Calculated properties

With r2SCAN+rVV10 shifted to the HSE06 gap, we obtain for triclinic Rb₂AsCl₃F₂ (space group P1̄, triclinic) an onset of direct absorption at 1 per μm of 4.51 eV, a computed onset above band gap of 0.19 eV, an onset of direct absorption at 10 per μm of 4.52 eV, a direct absorption at 589 nm of 0.00 per μm and an efficiency of an ideal solar cell 0.5 μm thick by direct absorption of 0.0 %. Calculations on trigonal LiMn₃S₄F₂ (space group P3̄m1, trigonal) with r2SCAN+rVV10 yield a reflectance (450 nm) of 29 %, a reflectance (550 nm) of 23 %, a reflectance (633 nm) of 29 % and a reflectance (650 nm) of 29 %. Calculations on monoclinic CoNi₂Ir₃ intermetallic (space group C2/m, monoclinic) with r2SCAN yield a states at Fermi level with spin-orbit coupling of 1.04 per eV per atom and a cohesive energy with spin-orbit coupling of 5.48 eV/atom. With r2SCAN, we obtain for Pd9Bi2Te (space group P4/mmm) an absorption of a small sphere in water (400 to 700 nm) of 14 μm²/μm³ and an absorption of a small sphere in water (700 to 1350 nm) of 4.3 μm²/μm³. With r2SCAN+U shifted to the HSE06 gap, we obtain for monoclinic barium manganese chromium oxide Ba₂MnCrO₆ (space group C2/m, monoclinic) a refractive index at 589 nm (nearly perpendicular to the bc plane) of 2.09, a refractive index at 589 nm (along b) of 2.16 and a refractive index at 589 nm (at 8° from c) of 2.41. Calculations on monoclinic calcium chromium nitride Ca₂CrN₃ (space group C2/c, monoclinic) with r2SCAN yield a bulk over shear modulus of 1.89, a longitudinal sound speed of 6.91 km/s, a transverse sound speed of 3.84 km/s, a mean sound speed of 4.28 km/s, a Debye temperature of 534 K and a minimum lattice thermal conductivity of 1.4 W/(m K). Calculations on orthorhombic GeH₂SI₂ (space group Cmc2₁, orthorhombic) with r2SCAN+rVV10 yield an energy above hull of 63 meV/atom, a cohesive energy of 2.63 eV/atom, a density of 3.46 g/cm³ and a formation energy with spin-orbit coupling of -0.172 eV/atom. Calculations on tetragonal La₅P₄O (space group I4, tetragonal) with r2SCAN+rVV10 yield an elastic constant (C16) of -11.5 GPa. Calculations on monoclinic PtCuAl₃ intermetallic (space group P2₁/m, monoclinic) with r2SCAN yield a reflectance (450 nm) of 54 %, a reflectance (550 nm) of 52 %, a reflectance (633 nm) of 56 % and a reflectance (650 nm) of 59 %. With r2SCAN, we obtain for monoclinic KSr(NH₂)₃ (space group P2₁/c, monoclinic) a nearest neighbours (N–H) of 1.02 Å, a nearest neighbours (Sr–N) of 2.60 Å and a nearest neighbours (K–N) of 2.93 Å. With r2SCAN, we obtain for tetragonal CeGa₂Al₂ intermetallic (space group I4/mmm, tetragonal) an absorption of a small sphere in water (400 to 700 nm) of 11 μm²/μm³ and an absorption of a small sphere in water (700 to 1350 nm) of 4.3 μm²/μm³. With r2SCAN, we obtain for cubic NiPS (space group P2₁3, cubic) an elastic constant (C11) of 223 GPa, an elastic constant (C12) of 68.7 GPa and an elastic constant (C44) of 65.1 GPa.